{"compound": "monoclinic NbSbO5", "space_group": "#9", "method": "PBE", "Nb–neighbour distance averaged over the 6 closest atoms [Å]": 2.026}
{"compound": "monoclinic Ta3Nb2VAsP5", "space_group": "#8", "method": "PBEsol", "Nb–neighbour distance averaged over the 6 closest atoms [Å]": 2.525, "V–neighbour distance averaged over the 6 closest atoms [Å]": 2.443}
{"compound": "monoclinic ordered Ta0.75Nb0.25N", "space_group": "#5", "method": "PBE", "Nb–neighbour distance averaged over the 6 closest atoms [Å]": 2.246, "Ta–neighbour distance averaged over the 6 closest atoms [Å]": 2.236}
{"compound": "monoclinic Hf2Zr2TaNbN6", "space_group": "#5", "method": "PBEsol", "Nb–neighbour distance averaged over the 6 closest atoms [Å]": 2.262, "Ta–neighbour distance averaged over the 6 closest atoms [Å]": 2.219}
{"compound": "Lu2TaNbO8", "space_group": "Immm", "method": "r²SCAN", "Nb–neighbour distance averaged over the 6 closest atoms [Å]": 2.013}
{"compound": "monoclinic HfNb2VO8", "space_group": "#10", "method": "PBEsol", "Nb–neighbour distance averaged over the 6 closest atoms [Å]": 2.019}
{"compound": "orthorhombic Sc2TaNbO8", "space_group": "#21", "method": "PBEsol", "Nb–neighbour distance averaged over the 6 closest atoms [Å]": 1.980}
{"compound": "Ta8NbWC10", "space_group": "P2/m", "method": "r²SCAN", "Nb–neighbour distance averaged over the 6 closest atoms [Å]": 2.234, "W–neighbour distance averaged over the 6 closest atoms [Å]": 2.214}
{"compound": "monoclinic ordered Ta0.75Nb0.25P", "space_group": "#5", "method": "PBEsol", "Nb–neighbour distance averaged over the 6 closest atoms [Å]": 2.520, "Ta–neighbour distance averaged over the 6 closest atoms [Å]": 2.520}
{"compound": "monoclinic HfTa3Nb2N6", "space_group": "#8", "method": "PBE", "Nb–neighbour distance averaged over the 6 closest atoms [Å]": 2.264, "Ta–neighbour distance averaged over the 6 closest atoms [Å]": 2.215}
{"compound": "monoclinic ordered Ta0.25Nb0.75P", "space_group": "#8", "method": "PBEsol", "Nb–neighbour distance averaged over the 6 closest atoms [Å]": 2.521}
{"compound": "Ta3NbBi4", "space_group": "C2", "method": "PBE", "Nb–neighbour distance averaged over the 6 closest atoms [Å]": 2.888, "Ta–neighbour distance averaged over the 6 closest atoms [Å]": 2.889}